| Formula | Symmetry | Case | Method | Result |
|---|---|---|---|---|
| Hf2Zr2NbS10 | P-3m1 | - | optB88-vdW | electronic DOS in a window of about ±0.4 eV centered on the Fermi energy 0.195 states/eV per atom |
| tetragonal Ga1 Pd1 Rh1 | I4mm | - | r2SCAN+SOC | electronic DOS in a window of about ±0.4 eV centered on the Fermi energy 0.611 states/eV per atom |
| La3Ir2 | R-3 | Hf substituting for La (14-fold site), 1 in 18 | DFT (r2SCAN) | electronic DOS in a window of about ±0.4 eV centered on the Fermi energy 0.781 states/eV per atom |
| orthorhombic Au1 Ba2 Cu1 | Pmc21 | neutral Cu vacancy (VCu), 32-atom supercell | BEEF-vdW | electronic DOS in a window of about ±0.4 eV centered on the Fermi energy 0.713 states/eV per atom |
| Sc2MoGa5 | I4mm | neutral Mo-on-Ga antisite (10-fold site), 32-atom cell | r2SCAN+SOC | electronic DOS in a window of about ±0.4 eV centered on the Fermi energy 0.383 states/eV per atom |
| orthorhombic Nb5 P1 Si2 | Fmmm | Ge atom occupying a Si lattice site (GeSi), site fraction 1/8 | r2SCAN+rVV10 | electronic DOS in a window of about ±0.4 eV centered on the Fermi energy 0.485 states/eV per atom |
| La4Ir3Cu | Pmm2 | neutral Ir vacancy (site 3 of 3), 32-atom cell | hybrid DFT (HSE06) | electronic DOS in a window of about ±0.4 eV centered on the Fermi energy 0.517 states/eV per atom |
| tetragonal Al3 Mg1 Zr12 | P4/mmm | - | DFT (r2SCAN) | electronic DOS in a window of about ±0.4 eV centered on the Fermi energy 0.842 states/eV per atom |
| tetragonal In8 Mg1 | I4/mmm | Sn atom occupying a Mg lattice site (SnMg), site fraction 1/4 | HISS | electronic DOS in a window of about ±0.4 eV centered on the Fermi energy 0.399 states/eV per atom |
| rhombohedral Ag1 Al1 La4 Zn2 | R-3m | Sn atom occupying an Al lattice site (SnAl), site fraction 1/4 | DFT (r2SCAN) | electronic DOS in a window of about ±0.4 eV centered on the Fermi energy 0.914 states/eV per atom |
| tetragonal Ir11 Pd1 Ta4 | P4/mmm | dopant pair: middle | DFT (PBEsol) | electronic DOS in a window of about ±0.4 eV centered on the Fermi energy 0.397 states/eV per atom |
| orthorhombic Ge1 Ir2 Si5 Sr2 | Amm2 | - | rMS-RPBEl | electronic DOS in a window of about ±0.4 eV centered on the Fermi energy 0.360 states/eV per atom |
| monoclinic Fe8 Ga3 In1 Ni2 | Pm | - | DFT (PBEsol) | electronic DOS in a window of about ±0.4 eV centered on the Fermi energy 0.589 states/eV per atom; spin polarization near the Fermi level -2.87 %; largest local spin magnetic moment μ_spin 2.280 μB; ΔE_mix vs. R-3m Fe4NiGa2 and R-3m Fe4NiIn2 15.48 meV atom⁻¹ |
| tetragonal Ag2 Ba1 In1 Mg1 | I-4m2 | Cs atom occupying a Ba lattice site (CsBa), site fraction 1/5 | HLE17 | electronic DOS in a window of about ±0.4 eV centered on the Fermi energy 0.541 states/eV per atom |
| triclinic Cu12 Ir1 Ni1 | P-1 | - | rev-vdW-DF2 | electronic DOS in a window of about ±0.4 eV centered on the Fermi energy 0.537 states/eV per atom |
| TiTaRu6 | P4/mmm | neutral Ta-on-Ru antisite (next to 8 Ru and 4 Ti), 32-atom cell | DFT (r2SCAN) | electronic DOS in a window of about ±0.4 eV centered on the Fermi energy 1.019 states/eV per atom |
| monoclinic Ag3 Bi1 Te4 | C2/m | neutral Te vacancy (VTe) (next to 4 Ag and 2 Bi), 24-atom supercell | DFT (LDA) | electronic DOS in a window of about ±0.4 eV centered on the Fermi energy 0.378 states/eV per atom |
| trigonal Ni3 Ti1 Zn2 | P-3m1 | - | MS1 | electronic DOS in a window of about ±0.4 eV centered on the Fermi energy 0.663 states/eV per atom |
| hexagonal C1 Mo2 N2 Ta1 | P-6m2 | neutral Ta vacancy (VTa), 24-atom supercell | rMS-RPBEl | electronic DOS in a window of about ±0.4 eV centered on the Fermi energy 0.308 states/eV per atom |
| monoclinic La1 Ru1 Si2 | P21/m | Pt atom occupying a Ru lattice site (PtRu), site fraction 1/8 | r2SCAN+SOC | electronic DOS in a window of about ±0.4 eV centered on the Fermi energy 0.370 states/eV per atom |
| triclinic Al4 Mo2 Nb1 Ti3 | P1 | - | MS-B86bl | electronic DOS in a window of about ±0.4 eV centered on the Fermi energy 0.734 states/eV per atom |
| rhombohedral Bi1 Ge3 Sc8 Te4 | R-3m | Si atom occupying a Ge lattice site (SiGe), site fraction 1/6 | HISS | electronic DOS in a window of about ±0.4 eV centered on the Fermi energy 0.179 states/eV per atom |
| NbW3Se4Te4 | P3m1 | Bi substituting for W (site 2 of 3), 1 in 9 | hybrid DFT (HSE06) | electronic DOS in a window of about ±0.4 eV centered on the Fermi energy 0.289 states/eV per atom |
| hexagonal Ir3 La7 | P63mc | - | DFT (PBEsol) | electronic DOS in a window of about ±0.4 eV centered on the Fermi energy 1.045 states/eV per atom |